Computed values

According to ωB97M-V//ωB97X-D3(BJ), the gas-phase dissociative electron attachment e⁻ + AsClBr → AsBr⁻ + Cl (remark: not checked against measurements) has a thermochemical threshold energy at 0 K of 1.74 eV.

According to RPBE, the (101)[010] symmetric tilt grain boundary in C11b WSi2 (pulled along its normal at 0 K with the lateral lattice held, 24-site bicrystal 3.2 Å across at its narrowest with boundaries 12 Å apart) (remark: not checked against measurements) has a change in the ideal tensile strength from the perfect crystal's (that being pulled the same way in its smallest cell) of -12.2 %.

According to r2SCAN molecular dynamics, one impact of a neutral 5 eV Cl atom on clean (100) surface of silicon with buckled dimers in a p(2×2) arrangement (normal impact on a slab at 0 K, aimed 0.1 Å away from the topmost Si, with a top Si atom 0.10 Å off the incident axis and another Si, 1.4 Å deep, 1.82 Å off it, signed depth from the topmost host atom, negative outward) (remark: one trajectory, not a mean) has a distance from the projectile to its nearest atom (at 109.2 fs) of 3.00 Å, a distance from the projectile to its nearest atom (at 148.2 fs) of 2.45 Å, a distance from the projectile to its nearest atom (at 205 fs) of 2.20 Å, a distance from the projectile to its nearest atom (at 245.8 fs) of 2.11 Å, a distance from the projectile to its nearest atom (at 269.8 fs) of 2.10 Å and a distance from the projectile to its nearest atom (at 329.8 fs) of 2.17 Å.

At the optB88-vdW on rev-vdW-DF2 geometries level, an ordered monolayer of the carboxylic acid C9H18O2 (R-COOH → RCOO* + H*, R = octyl, H* on a surface anion) on bare m-HfO2(001) surface (1-molecule cell, 3.79 molecules/nm²) (remark: not checked against measurements; includes a rearrangement of the surface) shows a reaction energy per molecule (from the uncoated surface and the gas, negative if favourable) of -3.34 eV.

At the PBE0-D3(BJ)/SMD//B3LYP-D4 level, the aqueous cleavage of the Si-O bond of Si(OH)3-OSi(OH)3 (a cluster model of SiO2) by water (helped by NH4⁺) (3 further explicit waters, etchant at 1 mol/L, an alternative to the lowest path found, associative path) (remark: this method missed its lab check) shows a Gibbs energy barrier at 25 °C (largest rise from the reactants or any minimum reached first) of 85.7 kJ/mol.

According to DFT (r2SCAN), an In atom (bonded to 6 O; 3.72 Å from the defect) at an O vacancy (charge 0; the missing O was bonded to 1 In, 1 Ga and 1 Zn; nearest metals Ga at 1.5 Å, Zn at 1.7 Å, In at 2.4 Å, Zn at 3.2 Å and In at 3.7 Å) in a-InGaZnO (In:Ga:Zn = 5:1:6) (remark: such values missed their lab check, which had only other elements; a learned potential made the glass; the sign means little, as η is near 1) has a quadrupole coupling C_Q of ¹¹⁵In of 204 MHz and a field-gradient asymmetry η of 0.91.

According to transition-state theory on optB88-vdW//r2SCAN+rVV10, the reaction [CH2O]* + Hf(NEtMe)4 → NEtMe* + [CH2O]Hf(NEtMe)3* (Hf(NEtMe)4 = tetrakis(ethylmethylamido)hafnium) at a full inhibitor layer of trimethoxy(propyl)silane (bound by Si(nPr)(OMe)3 → SiC5H13O2* + CH2O* + ½ H2; 2.0 per nm²) on bare W(110) (1.48 nm² cell, gas at 10 Pa) (remark: not checked against measurements; other bonds change too; the product can fall back, so it assumes a further step that takes 1 s; with estimated vibrations) has a log10 of the net rate per site in s⁻¹, ignoring competing reactions (150 °C) of -19.2, a log10 of the net rate per site in s⁻¹, ignoring competing reactions (250 °C) of -19.2 and a log10 of the net rate per site in s⁻¹, ignoring competing reactions (350 °C) of -19.4.

At the a mean-field microkinetic model on r2SCAN+rVV10//rev-vdW-DF2 (worse than guessing on published processes) level, the CpMo(CO)2NO/N2O thermal ALD process for Mo on Mo(110) (doses: 10 Pa for 2 s then 100 Pa for 10 s, with 5 s purges) (remark: this model missed its lab check; the model has no sink for the precursor's carbon, so any that stays limits growth; saturation is unsure, as dense layers rebuild the surface; no growth of Mo, with solid MoO2 favoured; that may be false, as this functional puts deposition too far uphill; may be a numerical spike; a gap in growth may be false, as a full layer can jam in the model) shows a net Mo growth per cycle (400 °C) of 0.0061 atoms/nm².

According to optB88-vdW//rev-vdW-DF2, the ligand-loss step on Al/Co-terminated CoAl(110) (Co(CH3N(CH3)CH2CHN(CH3)CH3)Cl2* → CoCl2* + CH3N(CH3)CH2CHN(CH3)CH3*) (remark: the same calculation in rev-vdW-DF2 missed its lab check; the barrier may be far too high, as the path may not begin at the reactant's lowest pose) has an activation barrier from the adsorbed reactant of 0.97 eV.

At the PBE0-D3(BJ)//ωB97X-D3(BJ) level, neutral loss of OH on electron ionization of gaseous AlCl2(OH) (products: AlCl2⁺ + OH + 2 e⁻) (remark: not checked against measurements) shows a thermochemical threshold energy at 0 K of 13.11 eV.

At the scalar-relativistic CCSD(T) level, a two-atom system of uncharged Sc and As in free space (energy: CM frame, scattering: classical, potential: repulsive part, state: lowest found) (remark: not checked against measurements; less sure, as one determinant describes the pair poorly) shows a momentum-transfer cross section (at 100 eV) of 3.89 Å², a momentum-transfer cross section (at 300 eV) of 2.31 Å², a momentum-transfer cross section (at 1000 eV) of 1.14 Å² and a momentum-transfer cross section (at 3000 eV) of 0.568 Å².

At the hybrid DFT (HSE06) level, Ir on Ga's site in wurtzite GaN (P63mc) (net spin 0 μB at charge +2 and 1 μB at charge +1) (remark: from an extrapolated curve; such barriers missed their lab check, and real ones can be far lower) shows a classical capture barrier from the configuration-coordinate curves (electron capture at charge +2) of 0.57 eV.

At the DFT (r2SCAN) level, cobalt solute at the Σ11[1-10](113) symmetrical tilt grain boundary in face-centered cubic copper (1 solute atom per 0.85 nm²) (remark: only its sign was checked against measurements) shows a Rice-Wang change in the work of separation per solute atom (negative if embrittling) (solute at its most stable site on either fracture surface) of 0.00 eV and a change in the work of separation per area (solute at its most stable site on either fracture surface) of 0.00 J/m².

At the r2SCAN with spin–orbit coupling level, Pb3Au (I-42m) (r2SCAN-optimized geometry) shows a product ρλ of resistivity and mean free path (constant mean free path, along a) of 34.8 ×10⁻¹⁶ Ω m², a product ρλ of resistivity and mean free path (constant mean free path, along c) of 19.0 ×10⁻¹⁶ Ω m² and a product ρλ of resistivity and mean free path (constant mean free path, from the conductivity's mean over directions) of 27.2 ×10⁻¹⁶ Ω m².

At the LAK on r2SCAN geometries level, an In atom (bonded to 5 O; 3.08 Å from the defect) at interstitial H (charge +1; as a hydroxyl; nearest metals Ga at 2.2 Å, Zn at 2.3 Å, Zn at 2.4 Å, In at 3.1 Å and Ga at 3.1 Å) in a-InGaZnO4 at a low density of 4.75 g/cm³ (remark: such values missed their lab check, which had only other elements; a learned potential made the glass; includes a lasting rearrangement of the glass) shows a quadrupole coupling C_Q of ¹¹⁵In of -204 MHz.

At the HSE06+rVV10 on r2SCAN+rVV10 geometries level, single Mg atom on freestanding monolayer h-BN with one N vacancy (remark: the same calculation in r2SCAN+rVV10 missed its lab check) shows a binding energy (at its deepest site, against the free atom, positive if bound) of 0.65 eV, an energy relative to the free atom (at the transition state for passing through) of 2.70 eV, an energy relative to an adatom on the pristine sheet (at its deepest site) of -0.49 eV and an energy relative to an adatom on the pristine sheet (at the transition state for passing through) of 2.86 eV.

According to DFT (r2SCAN), interstitial F in amorphous In-Ga-Zn-O with an In:Ga:Zn atomic ratio of 3:1:2 (fluoride site at q = -1, bond lengths F–Zn 2.06 Å and F–In 2.11 Å, EF at the CBM, referenced to ½F2) (remark: a learned potential made the glass; not checked against measurements; one site in one model; includes a lasting rearrangement of the glass) has a formation energy (charge -1) of -2.62 eV.

At the transition-state theory on r2SCAN+rVV10 level, tetrakis(dimethylamido)titanium adsorbed on a full inhibitor layer of bis(dimethylamino)dimethylsilane (bound by SiMe2(NMe2)2 + H* → SiC4H12N* + C2H7N; 2.1 per nm²) on amorphous SiO2 with 4.1 OH per nm² (1.45 nm² cell) (remark: not checked against measurements; one patch of a glass that a learned potential made; the slab has a lower form; with estimated vibrations) shows a log10 of the rate constant of molecular desorption in s⁻¹ (150 °C) of 11.7.

According to DFT (r2SCAN), an O atom (bonded to 1 In and 2 Ga; 3.64 Å from the defect) at interstitial H (charge -1; as a hydroxyl; nearest metals Zn at 2.3 Å, Ga at 2.5 Å, In at 2.7 Å, In at 2.7 Å and In at 2.7 Å) in a-InGaZnO (In:Ga:Zn = 3:2:1) (remark: such values missed their lab check; a learned potential made the glass; it may ionize in a larger cell; metals trap two of the electrons, and in HSE06 such forms are almost never as stable as charge +1; includes a lasting rearrangement of the glass) has a quadrupole coupling C_Q of ¹⁷O of 3.42 MHz and a field-gradient asymmetry η of 0.19.

According to ωB97X-D3(BJ), the gas-phase reaction CoCp(CO) + HOSiH2OSiH2OH → CoH(OSiH2OSiH2OH)Cp(CO) (second reactant: a molecular model of a pair of neighbouring silanols; surface modeled: silica) has a H-O distance (broken bond, in the product) of 2.36 Å, a H-O Mayer bond order (broken bond, in the product) of 0.00, a Co-H distance (new bond in the product) of 1.44 Å, a Co-H Mayer bond order (new bond in the product) of 0.83, a Co-O distance (new bond in the product) of 1.89 Å and a Co-O Mayer bond order (new bond in the product) of 0.68.

According to ωB97X-D3(BJ), the activated complex through which MoOCl3 and Si2H6 exchange ligands in the gas phase to form MoH(O)Cl2 and SiH3SiH2Cl (on the doublet potential energy surface) has a Mo-Cl distance (breaking bond) of 2.43 Å, a Mo-Cl Mayer bond order (breaking bond) of 0.60, a Si-H distance (breaking bond) of 1.79 Å, a Si-H Mayer bond order (breaking bond) of 0.35, a Mo-H distance (forming bond) of 1.75 Å and a Mo-H Mayer bond order (forming bond) of 0.58.

At the r2SCAN with semicore states level, an O atom (bonded to 2 In and 2 Zn at 1.94 to 2.25 Å) in In-Zn-O in the amorphous phase (In:Zn at. ratio 1:1) (quenched, defect-free, sample ID 2) (remark: such values missed their lab check; a learned potential made the glass) shows a quadrupole coupling C_Q of ¹⁷O of 1.21 MHz.

According to RPBE ΔSCF on r2SCAN+rVV10 geometries, a Cl atom (in Cl2Mo; bonded to Mo, and to Ru of the surface; one of 2 alike) of the adsorbed product of the step MoCl3* → MoCl2* + Cl* (earlier: MoCl5 dissociates at its bond to Cl, then the fragment gives Cl to the face) on clean Ru(0001) surface (surface coverage 0.99 nm⁻²) (remark: not checked against measurements; the product may have lower forms) has a core-level Cl 2p3/2 binding-energy shift (relative to Cl bonded to H in gaseous HCl, after adding the adsorbate-free surface's work function) of -3.78 eV.

According to PBE0-D3(BJ) on r2SCAN+rVV10 geometries, the reaction Al-O + HF → Al-F + H-O of one molecule with one Al-O bond in Zr2Al2O7 glass (one reaction site chosen for a low transition state: 1.84 Å bond, attacked Al 5-fold coordinated by O, leaving O linked to 2 Al and 1 Zr, making angles of 99° and 106° with the bond) (remark: a learned potential made the glass; the molecule falls apart with no barrier; the attacked bond doesn't fully break) has a calculated gap of the cell at Γ (in the product) of 6.35 eV.

At the r2SCAN-D4//ωB97X-D3(BJ) level, gaseous SnF4(PMe3) (name: tetrafluoro(trimethylphosphine)tin) (remark: not checked against measurements) shows a vertical ionization energy of 10.05 eV, an adiabatic ionization energy of 8.79 eV, an adiabatic electron affinity of 1.32 eV and an anion vertical detachment energy of 2.56 eV.

According to ωB97X-D3(BJ), gaseous MoCl5(NMe3)⁻ (triplet, anion of: pentachloro(trimethylamine)molybdenum) has a largest Cl-Mo-N angle of 176 degrees.

At the PBE0-D3(BJ)//ωB97X-D3(BJ) level, the gas-phase DEA channel Mg(SiH3)Cl + e⁻ → MgCl + SiH3⁻ (remark: not checked against measurements) shows a thermochemical threshold energy at 0 K of 1.13 eV.

According to r2SCAN+rVV10, RuCp2 adsorbate on the bare Ir(111) surface (molecular adsorption, coverage 0.98 nm⁻²) (remark: partly dissociated, with a bond stretched by over 18%; at best metastable, as a reacted form is lower in r2SCAN+rVV10) has a shortest bond from adsorbate Ru to surface Ir of 2.60 Å, a shortest bond from adsorbate C to surface Ir of 2.10 Å, a shortest bond from adsorbate H to surface Ir of 1.94 Å, a largest change in Ru-C bond length on adsorption of 0.719 Å, a largest change in C-C bond length on adsorption of 0.088 Å and a largest change in C-H bond length on adsorption of 0.074 Å.

According to HSE06 on r2SCAN geometries, heavily In-doped 4H-SiC (P6_3mc) with 6.25% substitution on the Si sublattice (3.0×10²¹ cm⁻³) (ordered array of neutral impurities on hexagonal (h) sites, 4 nearest-neighbor C, pure host's r2SCAN lattice, local symmetry 3m, spin-orbit coupling neglected) (remark: not checked against measurements; another form is close in energy, and other methods may prefer it; its carriers are neither clearly free nor bound) has a shift on doping of the fourth-lowest level into which the conduction band edge splits (minority spin) of 0.551 eV and a spectral weight of the fourth-lowest level into which the conduction band edge splits (minority spin) of 9 %.

At the hybrid DFT (HSE06) level, an O vacancy near the interface of m-HfO2(001) on a-SiO2 (0.5 Å into the monoclinic HfO2 from interface 2, at a site bonded to 2 Hf + 1 Si) (remark: one site in one model) shows a net spin moment (charge state 0) of 0.00 μB and a shortest distance across the vacancy, Si-Hf (charge state 0) of 2.79 Å.

According to PBE0-D3(BJ), gaseous Pt(CO)3(NMe3) has a dipole moment of 4.21 D, a HOMO energy of -6.53 eV, a calculated HOMO-LUMO gap of 4.75 eV, a zero-point energy of 383.1 kJ/mol, a standard entropy at 298 K of 504 J/(mol K) and a harmonic wavenumber of the strongest infrared band of 2098 cm-1.

At the PBE0-D3(BJ) on r2SCAN+rVV10 geometries level, the reaction Si-C + NH3 → Si-NH2 + H-C of one molecule with one Si-C bond in hydrogenated amorphous silicon carbide (SiC:H) with 42% H (modelled as Si40C44H60) (at one 1.91 Å bond picked as typical, with the attacked Si bonded to 4 C, and the leaving C to 1 H and 3 Si at angles of 107°, 111° and 115° to the bond) (remark: not checked against measurements; the glass is a bond-switching model) shows an energy of the molecule beside the bond before it reacts (relative to the free gas and the empty glass) of 1.84 eV.